DFT results

charge-compensated Mo-doped monoclinic HfO<sub>2</sub> (P21/c) with Mo on 12.5% of the metal sites and metal vacancies on 6.25% of the metal sites, zero pressure, one Hf<sub>26</sub>Mo<sub>4</sub>O<sub>64</sub> SQS by PBEsol (remark: not checked against measurements) => mean optical permittivity 5.30
reaction in water in which H<sub>2</sub>O<sub>2</sub> oxidizes the Si–H bond of Si(SiH<sub>3</sub>)<sub>2</sub>F–H (a molecular model of silicon), extra explicit H2O: 3, etchant: 1 mol/L, reaction type: multistep oxidation by ωB97M-V/SMD//B3LYP-D4 (remark: this method missed its lab check) => Gibbs energy barrier at 25 °C (largest rise from the reactants or any minimum reached first) 105.2 kJ/mol, log10 of the Eyring rate per bond in s⁻¹ (25 °C, 1 mol/L of etchant) -5.6, log10 of the second-order Eyring rate constant per bond in L mol⁻¹ s⁻¹ (25 °C, dilute limit) -5.6
gaseous Ti(SH)2, name: bis(sulfanyl)titanium by ωB97M-V//ωB97X-D3(BJ) => Ti 3d share of the orbital emptied by vertical ionization 62 %, Ti 4s share of the orbital emptied by vertical ionization 29 %, root-mean-square radius of the orbital emptied by vertical ionization 1.5 Å
gaseous AlMe(NMe2)2, name: bis(dimethylamido)(methyl)aluminium by ωB97M-V//ωB97X-D3(BJ) => N 2p share of the orbital emptied by vertical ionization 76 %, H 1s share of the orbital emptied by vertical ionization 18 %, root-mean-square radius of the orbital emptied by vertical ionization 2.3 Å
reaction MoO2(acac)2* + O* → MoO2(CH3C(O)CC(CH3)O)(acac)* + OH* on Mo(110), acac: acetylacetonate by optB88-vdW//rev-vdW-DF2 (remark: this method puts whole depositions too far uphill; close to its periodic image, so may depend on the cell's size) => reaction energy (each species adsorbed separately) 0.14 eV
amorphous In-Ga-Zn oxide (In:Ga:Zn = 5:1:3), O atom (bonded to 1 In, 1 Ga and 2 Zn; 3.85 Å from the defect) at interstitial H (charge -1; as H on metal; nearest metals In at 2.0 Å, In at 2.1 Å, In at 2.3 Å, Zn at 2.8 Å and Ga at 3.4 Å) by r2SCAN (remark: not checked against measurements; a learned potential made the glass; usually not the lowest form at this charge; without the cell's charged background, about 0.2 eV higher per unit of positive charge; with the core hole its sign may differ) => initial-state O 1s binding-energy shift (relative to its element's mean in the defect-free film) -0.09 eV, initial-state O 1s binding-energy shift (relative to the same atom without the defect) -0.01 eV
aqueous-phase scission of the silicon–germanium bond in SiF<sub>3</sub>-GeH<sub>3</sub> (a molecular model for SiGe) by HF, 3 additional explicit water molecules, 1 M etchant, associative mechanism by ωB97M-V/SMD//B3LYP-D4 (remark: this method missed its lab check; a lower path may exist; ωB97M-V's barriers for Ge and SiGe are far above those from measured etch rates) => gas-phase electronic part of the Gibbs energy barrier at 25 °C 112.1 kJ/mol, continuum solvation part of the Gibbs energy barrier at 25 °C -69.6 kJ/mol, zero-point part of the Gibbs energy barrier at 25 °C 0.3 kJ/mol, thermal enthalpy part of the Gibbs energy barrier at 25 °C 3.7 kJ/mol, entropic (-TΔS) part of the Gibbs energy barrier at 25 °C 41.2 kJ/mol
a-In–Ga–Zn–O with cation ratio In:Ga:Zn = 1:1:2, O atom (bonded to 1 Ga and 2 Zn at 1.80 to 1.95 Å), quenched, defect-free, sample ID 2 by LAK on r2SCAN geometries (remark: such values missed their lab check; a learned potential made the glass) => quadrupole coupling C_Q of ¹⁷O 3.95 MHz